{"formula": "Zn at the Σ11 (113)[11̄0] symmetric tilt grain boundary in fcc Al", "case": "1.08 solute atoms/nm²", "xc": "r²SCAN", "remark": "this method missed its lab check", "segregation energy from its most stable site in bulk Al (negative if bound) (most stable site) [eV]": -0.07}